Crystal  Symmetry  System  Functional  Result
GaAl2Zr  P4/mmm  in the ZrZn2Ga lattice  r²SCAN  basal-plane ρλ 9.824 10⁻¹⁶ Ω m²; ρ0 × λ (∥ c) 8.086 10⁻¹⁶ Ω m²
Ru2MoMg  P4/mmm  -  r²SCAN  basal-plane ρλ 10.37 10⁻¹⁶ Ω m²; ρ0 × λ (∥ c) 31.55 10⁻¹⁶ Ω m²
ZnLiPt  I4mm  in the PtAuZn lattice  GGA-PBEsol  basal-plane ρλ 10.92 10⁻¹⁶ Ω m²; ρ0 × λ (∥ c) 17.10 10⁻¹⁶ Ω m²
InAu2Pt  P4/mmm  -  r²SCAN  basal-plane ρλ 9.213 10⁻¹⁶ Ω m²; ρ0 × λ (∥ c) 10.15 10⁻¹⁶ Ω m²
OsB  P-6m2  -  GGA-PBEsol  basal-plane ρλ 8.464 10⁻¹⁶ Ω m²; ρ0 × λ (∥ c) 13.03 10⁻¹⁶ Ω m²
IrV2C  R3m  -  r²SCAN  basal-plane ρλ 13.41 10⁻¹⁶ Ω m²; ρ0 × λ (∥ c) 23.59 10⁻¹⁶ Ω m²
InTa3  P4/mmm  -  GGA-PBEsol  basal-plane ρλ 14.76 10⁻¹⁶ Ω m²; ρ0 × λ (∥ c) 25.03 10⁻¹⁶ Ω m²; ν (Hill average) 0.296; longitudinal sound velocity vl (polycrystalline) 4.311 km/s; transverse wave speed cT in a polycrystalline solid 2.322 km/s; elastic Debye temperature θD 292.6 K
SnAgCa2  P4/mmm  -  GGA-PBEsol  basal-plane ρλ 11.33 10⁻¹⁶ Ω m²; ρ0 × λ (∥ c) 34.05 10⁻¹⁶ Ω m²; ν (Hill average) 0.264; longitudinal sound velocity vl (polycrystalline) 3.892 km/s; transverse wave speed cT in a polycrystalline solid 2.204 km/s; elastic Debye temperature θD 247.8 K
Hf2C  R-3m  -  AM05  basal-plane ρλ 12.18 10⁻¹⁶ Ω m²; ρ0 × λ (∥ c) 16.56 10⁻¹⁶ Ω m²
Ti3WAl2  P4/mmm  -  GGA-PBEsol  basal-plane ρλ 14.97 10⁻¹⁶ Ω m²; ρ0 × λ (∥ c) 28.02 10⁻¹⁶ Ω m²; ν (Hill average) 0.296; longitudinal sound velocity vl (polycrystalline) 5.835 km/s; transverse wave speed cT in a polycrystalline solid 3.141 km/s; elastic Debye temperature θD 416.1 K
Zn2BaSb  P4mm  -  r²SCAN  basal-plane ρλ 28.47 10⁻¹⁶ Ω m²; ρ0 × λ (∥ c) 19.39 10⁻¹⁶ Ω m²
AgCuZr  P4/nmm  -  GGA-PBEsol  basal-plane ρλ 13.79 10⁻¹⁶ Ω m²; ρ0 × λ (∥ c) 16.94 10⁻¹⁶ Ω m²; ν (Hill average) 0.331; longitudinal sound velocity vl (polycrystalline) 4.634 km/s; transverse wave speed cT in a polycrystalline solid 2.327 km/s; elastic Debye temperature θD 303.3 K